1. F6RhSr (R-3): DFT (PBEsol) K_0 4 GPa
2. Fe2PdPt (P4/mmm): vdW-DF-cx net magnetic moment μ 1.7 Bohr magnetons per atom
3. CdRu2Y3 (P4/mmm): DFT (PBEsol) product of resistivity and electron mean free path in the ab plane 11.00 10⁻¹⁶ Ω m², out-of-plane (c-axis) ρλ product 13.45 10⁻¹⁶ Ω m², ν_VRH 0.325, longitudinal wave velocity of the polycrystalline aggregate 4.197 km/s, v_t (polycrystal) 2.136 km/s, Debye temperature from elastic constants 258.2 K
4. Be3S5SeZn3 (P3m1), -1% (0001) biaxial strain: DFT (PBEsol) static relative permittivity 8
5. GeSiTa2Zr2 (P4mm): PET-OMat-S (machine-learned potential) lowest zone-centre optic mode frequency (negative when imaginary) 64.41 1/cm
6. Cd2MgS3 (P3m1): r²SCAN+rVV10 (remark: doubtful: it includes the strain energy of another functional's geometry) formation energy per atom -1.1 eV atom⁻¹
7. AuIrMoV (Pmmm): DFT (PBEsol) ν_VRH 0.275, longitudinal wave velocity of the polycrystalline aggregate 5.537 km/s, v_t (polycrystal) 3.085 km/s, Debye temperature from elastic constants 419.1 K
8. Al2CaGa2LiZn4 (C222): r²SCAN+D3(BJ) mean atomic volume 18 Å^3/atom
9. LuAlNb2O8 (Cm): r2SCAN meta-GGA (remark: doubtful) hole effective mass (harmonic mean over directions) 5.044 m_e
10. Ba2Co3MnSb4 (C222): PET-OMat-S (machine-learned potential) K_0 40 GPa
11. AgS2Sc (P3m1): HLE17 hole effective mass (harmonic mean over directions) 0.566 m_e
12. YAl3O6 (R3), +2.25% uniaxial strain along [0001]: r2SCAN meta-GGA unit cell dimension a 5.003 angstrom, c-axis lattice parameter 13.48 angstrom, ρ_calc 4.531 g/cm³, average nearest-neighbour interatomic distance 1.907 angstrom, minimum first-shell coordination distance d_min of Al 1.854 angstrom, distance from Al to its farthest first-shell neighbor 2.004 angstrom
13. Al3Ir2 (I4/mmm): r2SCAN meta-GGA out-of-plane (c-axis) ρλ product 47.94 10⁻¹⁶ Ω m²
14. Sb3GaS4Te2 (Cm): r2SCAN meta-GGA (remark: without LO-TO splitting) highest-frequency Γ mode without LO–TO splitting 359 1/cm
15. Mg5STe4 (R3m): PET-OMat-S (machine-learned potential) elastic tensor component C44 10.24 GPa, ν_VRH 0.347, longitudinal wave velocity of the polycrystalline aggregate 3.892 km/s, v_t (polycrystal) 1.883 km/s, Debye temperature from elastic constants 198.3 K
16. HfTi2Te6 (P-31m): vdW-DF3-opt1 formation energy per atom -0.7 eV atom⁻¹
17. cadmium hafnate (CdHfO3) (R-3), +2.4% (10-10) biaxial strain: r2SCAN meta-GGA ΔE vs. the undeformed cell 9.744 meV/atom, half-trace of the in-plane stress tensor (compression negative) 4.807 GPa
18. AlBNP (Pmm2), -1% (010) biaxial strain: HSE06 hybrid DFT lowest zone-centre optic mode frequency (negative when imaginary) 285.5 1/cm
19. nickel germanide (NiGe) (P63/mmc), fixed NiSn cell: r2SCAN meta-GGA density of states within about 0.2 eV of the Fermi energy 0.577 states/eV per atom, avg. Fermi velocity v_F 6.365 10⁵ m/s, maximum atom-resolved spin moment 0.000 μB
20. AuIn2Pd3 (Amm2): MACE-MPA-0 (machine-learned potential) lowest zone-centre optic mode frequency (negative when imaginary) 46.65 1/cm
21. La2MgNZn (P4/mmm), at p = 4.5 GPa: DFT (PBEsol) lowest zone-centre optic mode frequency (negative when imaginary) 51.90 1/cm
22. As2CrHf (P-3m1), -1% (0001) biaxial strain: r2SCAN meta-GGA density of states within about 0.4 eV of the Fermi energy 0.399 states/eV per atom, maximum zone-centre vibrational frequency of the computational cell 250.1 1/cm, maximum atom-resolved spin moment 3.145 μB, ΔE vs. the undeformed cell 2.064 meV/atom, half-trace of the in-plane stress tensor (compression negative) -1.832 GPa
23. AuV (P4/nmm), at p = 4 GPa: rSCAN net magnetic moment μ 0.5 Bohr magnetons per atom
24. PtS3SeV (P3m1): r²SCAN+D3(BJ) density of states within about 0.2 eV of the Fermi energy 0.277 states/eV per atom, spin polarisation near the Fermi level 79.66 %, G_H 17.99 GPa, Young's modulus (Voigt–Reuss–Hill average) 47.25 GPa, elastic tensor component C11 114.2 GPa, elastic tensor component C12 76.29 GPa